First-principles data

formula; symmetry; theory; result
Br6 Hg1 Li2 Mn1; R3; r²SCAN+U+rVV10; ΔE_f -1.20 eV/atom
roterbärite (BiCuPdSe3); -; r2SCAN meta-GGA; "pressure derivative of the band gap 10.7 meV/GPa; theoretical band gap volume deformation potential -0.48 eV; theoretical direct-gap volume deformation potential a_V -0.40 eV; K 45.2 GPa"